First-principles data

[r2SCAN meta-GGA] TaNO in I4₁md, no. 109: wavenumber of the lowest-lying optical phonon at the Brillouin zone centre (negative if imaginary) = 101.1 cm^-1, mean κ_lat (T = 300 K) = 14.08 W m⁻¹ K⁻¹, phonon thermal conductivity κph in the plane normal to c at room temperature = 17.50 W m⁻¹ K⁻¹, c-axis phonon thermal conductivity κph at room temperature = 7.229 W m⁻¹ K⁻¹, lattice thermal conductivity (κxx + κyy + κzz)/3 at room temperature with one isotope per element = 14.09 W m⁻¹ K⁻¹
[CHGNet 0.3.0+D3(BJ) (machine-learned potential)] Rb3CrO3F3 in R3: wavenumber of the lowest-lying optical phonon at the Brillouin zone centre (negative if imaginary) = 49.64 cm^-1